Computed values

Compound; Symmetry; Functional; Volume [Å³/atom]
Al₂Sb₂Se₃Yb₄; R3̄m; r²SCAN; 26.2
As₈Co₃Ni; Cm; r²SCAN; 15.6
ZnAlCrS4; P4122; r²SCAN; 17.9
Ba₃Cu₂F₃LiSSe₂; Pmmn; HSE; 20.4
Cu₈GdMg₃PSe₁₂Si₄Te₃; Pm; r²SCAN; 23.1
Ba₃₅HgO₃₆; P3m1; r²SCAN; 20.5
BeTe₄Zn₃; Pmn2₁; r2SCAN+rVV10; 26.6
CuLuO₂; P6₃/mmc; r²SCAN; 14.5
Ge5O(AsO4)6; R-3; r²SCAN; 14.1
As₈CoPt₃; R3̄; r²SCAN; 17.4
Sc9Co4Ga2Ge; P4/mmm; r²SCAN; 17.9
Cu₄S₂Te₂Ti; Fmm2; HSE; 21.0